With RPBE at r2SCAN's lattice, we obtain for a carbon-on-silicon antisite defect paired with a scandium substitutional on silicon in 4H-SiC (P63mc) (4H polytype, charge state 0, point group Cs) a shortest C–C bond length at the defect of 1.425 angstrom.

With RPBE at r2SCAN's lattice, we obtain for C on O's site next to C on O's site in monoclinic HfO2 (P21/c) (charge +2, at a 3-fold site of O, C1 symmetry) a carbon–carbon bond distance in the defect centre of 1.258 angstrom.